Computed values

[r2SCAN+U] CaO6P2Ti in P-1, triclinic: net moment = 0.00 μB per atom
[DFT (PBEsol)] Na2FeN2 in Ibam: net moment = 0.00 μB per atom